| compound | case | theory | distance from Ta to its farthest first-shell neighbor [Å] | mean transverse strain ε_trans [%] |
|---|---|---|---|---|
| alumotantite (AlTaO4) | uniaxial strain ε = +2% along [010] | DFT-PBEsol | 2.093 | -0.574 |